cubic Ba2PdTiO6 in Fm-3m, cubic, holes by HSE06 with spin–orbit coupling => Seebeck coefficient S at T = 600 K and doping concentration 1e+18 cm⁻³ 874 uV/K, Seebeck coefficient S at T = 600 K and doping concentration 1e+19 cm⁻³ 675 uV/K, Seebeck coefficient S at T = 600 K and doping concentration 1e+20 cm⁻³ 478 uV/K, Seebeck coefficient S at T = 600 K and doping concentration 1e+21 cm⁻³ 285 uV/K
monoclinic AgRhS2 in P21/m, monoclinic, holes by r2SCAN with spin–orbit coupling (remark: The undoped crystal's own electrons and holes change the coefficient by 10 μV/K or more up to 10¹⁸ per cm³ at 600 K and up to 10¹⁹ at 900 K, and the second set's often at heavier doping and lower temperature too. Those values, of which some even have their sign reversed, hang on the gap, and on giving electrons and holes the same relaxation time. r2SCAN usually makes a gap too narrow. HSE06 gives these bands a gap of 1.62 eV) => Seebeck coefficient S at T = 600 K and doping concentration 1e+18 cm⁻³ 749 uV/K, Seebeck coefficient S at T = 600 K and doping concentration 1e+19 cm⁻³ 575 uV/K, Seebeck coefficient S at T = 600 K and doping concentration 1e+20 cm⁻³ 377 uV/K, Seebeck coefficient S at T = 600 K and doping concentration 1e+21 cm⁻³ 188 uV/K
LiGa in Fd-3m, holes by r2SCAN with spin–orbit coupling (remark: The undoped crystal's own electrons and holes change the coefficient by 10 μV/K or more up to 10²⁰ per cm³ at 300 K, up to 10²⁰ at 600 K and up to 10²⁰ at 900 K, and the second set's often at heavier doping and lower temperature too. Those values, of which some even have their sign reversed, hang on the overlap, and on giving electrons and holes the same relaxation time. r2SCAN can close a real gap. HSE06 gives these bands no gap) => Seebeck coefficient S at T = 600 K and doping concentration 1e+18 cm⁻³ -10 uV/K, Seebeck coefficient S at T = 600 K and doping concentration 1e+19 cm⁻³ -9 uV/K, Seebeck coefficient S at T = 600 K and doping concentration 1e+20 cm⁻³ 1 uV/K, Seebeck coefficient S at T = 600 K and doping concentration 1e+21 cm⁻³ 26 uV/K
tetragonal HgBeSe2 in I-42d, tetragonal, electrons by r2SCAN with spin–orbit coupling => Seebeck coefficient S at T = 600 K and doping concentration 1e+18 cm⁻³ -346 uV/K, Seebeck coefficient S at T = 600 K and doping concentration 1e+19 cm⁻³ -165 uV/K, Seebeck coefficient S at T = 600 K and doping concentration 1e+20 cm⁻³ -56 uV/K
monoclinic Ca2LaAgSe4 in P2/m, monoclinic, holes by HSE06 with spin–orbit coupling => Seebeck coefficient S at T = 600 K and doping concentration 1e+18 cm⁻³ 709 uV/K, Seebeck coefficient S at T = 600 K and doping concentration 1e+19 cm⁻³ 511 uV/K, Seebeck coefficient S at T = 600 K and doping concentration 1e+20 cm⁻³ 318 uV/K, Seebeck coefficient S at T = 600 K and doping concentration 1e+21 cm⁻³ 149 uV/K
monoclinic Ca2ZnF6 in P21/c, monoclinic, holes by HSE06 with spin–orbit coupling (remark: The holes are so heavy that they may hop rather than move in bands, which the calculation assumes) => Seebeck coefficient S at T = 600 K and doping concentration 1e+18 cm⁻³ 850 uV/K, Seebeck coefficient S at T = 600 K and doping concentration 1e+19 cm⁻³ 652 uV/K, Seebeck coefficient S at T = 600 K and doping concentration 1e+20 cm⁻³ 453 uV/K, Seebeck coefficient S at T = 600 K and doping concentration 1e+21 cm⁻³ 253 uV/K
SrSnOTe in Pnma, holes by r2SCAN with spin–orbit coupling => Seebeck coefficient S at T = 600 K and doping concentration 1e+18 cm⁻³ 558 uV/K, Seebeck coefficient S at T = 600 K and doping concentration 1e+19 cm⁻³ 361 uV/K, Seebeck coefficient S at T = 600 K and doping concentration 1e+20 cm⁻³ 174 uV/K, Seebeck coefficient S at T = 600 K and doping concentration 1e+21 cm⁻³ 45 uV/K
monoclinic PtGeO4 in C2/m, monoclinic, electrons by HSE06 with spin–orbit coupling => Seebeck coefficient S at T = 600 K and doping concentration 1e+18 cm⁻³ -577 uV/K, Seebeck coefficient S at T = 600 K and doping concentration 1e+19 cm⁻³ -380 uV/K, Seebeck coefficient S at T = 600 K and doping concentration 1e+20 cm⁻³ -195 uV/K, Seebeck coefficient S at T = 600 K and doping concentration 1e+21 cm⁻³ -96 uV/K